DFT results

GW (G₀W₀@PBE) predicts that BaPbTi2O6 in P4mm has a theoretical smallest direct gap of 3.481 eV.

GW (G₀W₀@PBE) predicts that AlBN2 in P3m1 has a theoretical smallest direct gap of 6.460 eV.